At the r2SCAN on HSE06 geometries level, Ru on the Ti site (Ru(Ti)) in rutile titanium(IV) oxide in P4₂/mnm (charge 0, spin 1, about D2h symmetry, nucleus: Ti with 6 O at 1.91 to 1.99 Å, 2.93 Å from the atom with the most spin, mean of 2 alike) (remark: hardly checked against measurements for such a metal; in a test radical the isotropic part was over 25% off the all-electron value) shows an isotropic hyperfine parameter a for ⁴⁷Ti of 0.33 MHz and an axial component of the ⁴⁷Ti hyperfine tensor, (A∥ − a_iso)/2 of -0.18 MHz.